DFT results

crystal, symmetry, case, functional, result
ZrWN2, P-6, "-1.5% biaxial strain in the (10-10) plane, other dimensions held", PBE, mean nearest-neighbour (NN) spacing 2.088 Å; minimum first-shell distance around N 1.998 Å; longest N bond length in the first coordination shell 2.240 Å
Al6P5As, P3m1, on the lattice of Ga6P5As, PBEsol, mean nearest-neighbour (NN) spacing 2.361 Å; average nearest-neighbor distance at the 4-coordinate Al site 2.371 Å
Cs2FCl, P4/mbm, on the lattice of Cs2FBr, PBEsol, mean nearest-neighbour (NN) spacing 3.058 Å; average nearest-neighbor distance at the 14-coordinate Cl site 3.828 Å
ordered Mo0.5W0.5S2, C2/m, "+1% biaxial strain in the (100) plane, other dimensions held", PBE+D3(BJ), mean nearest-neighbour (NN) spacing 2.408 Å; minimum first-shell distance around S 2.405 Å; longest S bond length in the first coordination shell 2.414 Å
Ni3PSn2Cl, R3m, "+2% uniaxial strain along [11-20], other dimensions held", PBE, mean nearest-neighbour (NN) spacing 2.335 Å; minimum first-shell distance around Sn 2.654 Å; longest Sn bond length in the first coordination shell 3.322 Å
GaAl6PAs6, Imm2, +4.5% shear strain between [010] and [100], PBE, mean nearest-neighbour (NN) spacing 2.464 Å; minimum first-shell distance around Al 2.417 Å; longest Al bond length in the first coordination shell 2.478 Å
β-copper(I) tetraiodomercurate(II), -, "+2.4% uniaxial strain along [110], other dimensions held", PBE, mean nearest-neighbour (NN) spacing 2.681 Å; minimum first-shell distance around Cu 2.640 Å; longest Cu bond length in the first coordination shell 2.654 Å
ordered GeTe0.75S0.25, -, "nanosheet, +2.4% biaxial strain in its plane", PBE, mean nearest-neighbour (NN) spacing 2.579 Å; separation of the outermost nuclei along the surface normal 2.993 Å; minimum first-shell distance around Ge 2.403 Å; longest Ge bond length in the first coordination shell 3.290 Å
silver bismuth tetraiodide, Imma, +1.5% shear strain between [100] and [001], r2SCAN, mean nearest-neighbour (NN) spacing 3.058 Å; minimum first-shell distance around I 3.007 Å; longest I bond length in the first coordination shell 3.279 Å
ScIn2AlO6, R3, on the lattice of ScGa2AlO6, PBE, mean nearest-neighbour (NN) spacing 1.910 Å; average nearest-neighbor distance at the 6-coordinate In site 2.127 Å
Al4HfNbC5, R3m, on the lattice of Al4HfZrC5, PBEsol, mean nearest-neighbour (NN) spacing 2.075 Å; average nearest-neighbor distance at the 6-coordinate Nb site 2.314 Å
ordered Ta0.5Nb0.5W, F-43m, on the lattice of TaW2Mo, PBEsol, mean nearest-neighbour (NN) spacing 2.749 Å; average nearest-neighbor distance at the 8-coordinate Nb site 2.749 Å